Computed values

amorphous In-Ga oxide (In:Ga = 1:2), O atom (bonded to 3 In and 1 Ga; to 2 In and 1 Ga without the defect; 2.40 Å from the defect) at interstitial H (charge -1; as H on metal; nearest metals Ga at 1.8 Å, In at 2.0 Å, In at 2.1 Å, Ga at 3.0 Å and Ga at 3.6 Å) | HSE06 on r²SCAN geometries (remark: such values missed their lab check; a learned potential made the glass; usually not the lowest form at this charge) | quadrupole coupling C_Q of ¹⁷O 2.71 MHz
fluorine-terminated m-HfO2(001) with a bridging F density of 7.6 nm⁻², O atom (bonded to C, and to Hf of the surface) of intact adsorbed acetic acid, θ = 0.95 nm⁻² | PBEsol ΔSCF on r²SCAN+rVV10 geometries (remark: its lab check passed, but had no case like this; one of several forms of this termination; the surface is metastable, as it has a lower form) | core-level O 1s binding energy (from the vacuum level of the adsorbate-free surface, calibrated to one measured line) 538.41 eV | core-level O 1s binding-energy shift (relative to the substrate's own line) 1.89 eV